First-principles data

MgS (F-43m) | r²SCAN | effective mass of electrons 0.29 m_0
BaN (C2/m) | r²SCAN+rVV10 | optical absorption per unit volume of a small spherical particle in water between 400 and 700 nm 27 μm²/μm³ | optical absorption per unit volume of a small spherical particle in water between 700 and 1350 nm 20 μm²/μm³
Ag4GeTe4 (Cmcm) | HSE06 | calculated band gap with SOC 0.10 eV
CrFeNi₂ (P4/mmm) | r²SCAN | formation enthalpy 0.0 eV per atom
ScTa₅Ru₆ (Cmmm) | r²SCAN | 3d orbital population per Sc atom (occupied states) 1.8 | mean energy of the filled scandium 3d states measured from the Fermi level -3.23 eV | 5d orbital population per Ta atom (occupied states) 3.8 | mean energy of the filled tantalum 5d states measured from the Fermi level -3.71 eV | 4d orbital population per Ru atom (occupied states) 7.3 | mean energy of the filled ruthenium 4d states measured from the Fermi level -3.60 eV
Ba₂ScRhO₆ (Fm3̄m) | r²SCAN | site-averaged Rh spin moment (incl. induced contributions) 1.99 Bohr magnetons
Ca₃Ag₂In₉ (Immm) | r²SCAN | bulk resistivity times mean free path along the axis where the product is largest 50.8 ×10⁻¹⁶ Ω m²
CuMn₂S₄ (Fd3̄m) | r²SCAN | intensity reflection coefficient at 450 nm 40 % | intensity reflection coefficient at 550 nm 31 % | intensity reflection coefficient at 633 nm 41 % | intensity reflection coefficient at 650 nm 42 %